Mg7VO8 (100) (Fm-3m, No. 225) | r²SCAN | E_vac − EF: 3.0 eV